Calculations on calcium incorporated on the boron sublattice in zinc-blende boron phosphide with HSE (remark: not checked against measurements) yield a photoluminescence linewidth at room temperature for recombination of a valence-band hole with the defect in charge state -1 of 0.25 eV. Calculations on a regular In atom (as a self-trapping site) near the interface of amorphous HfO2 on amorphous In3GaZn2O8 (6.2 Å into the amorphous In3GaZn2O8 from interface 2, at a site bonded to 4 O) with TASK (remark: one site in one model; shallow levels aren't counted) yield a q for E_VBM ≤ EF ≤ E_CBM in a-In₃GaZn₂O₈ of 0.00 e. With r²SCAN, we obtain for an In atom (bonded to 6 O at 2.09 to 2.48 Å) in non-crystalline In-Zn oxide of metal composition In:Zn = 1:1 (defect-free, quenched sample 7) (remark: such values missed their lab check, which had only other elements; a learned potential made the glass) a ¹¹⁵In quadrupolar coupling constant C_Q of 253 MHz and an asymmetry ηQ of the quadrupole coupling tensor of 0.64. Calculations on argon diffusing interstitially in Al₃Ru₂ (I4/mmm) (in the fastest direction, within the (001) plane, under 1 bar of Ar, as if the solution stayed dilute and no compound formed) with RPBE + harmonic transition-state theory on rescaled r2SCAN geometries and vibrations (remark: not checked against measurements; the small cell strains the interstitial, raising its energy; the small cell strains the saddle, raising its energy; a lower path may have been missed) yield a log₁₀[Φ/(atoms m⁻¹ s⁻¹)] at 100 °C of -141.1, a log₁₀[Φ/(atoms m⁻¹ s⁻¹)] at 400 °C of -71.6 and a log₁₀[Φ/(atoms m⁻¹ s⁻¹)] at 800 °C of -39.4.